PBEsol run on Rb2PtAs2 [C2/c, no. 15], neutral point defect Pt_{i}, 30-atom cell, from the pure elements finished: defect formation energy = 0.98 eV
r2SCAN-L run on Mg14ZnGa [P-6m2, no. 187], neutral point defect H_{i}, 48-atom cell, from the pure elements (remark: doubtful: it includes the strain energy of another functional's geometry) finished: defect formation energy = 0.21 eV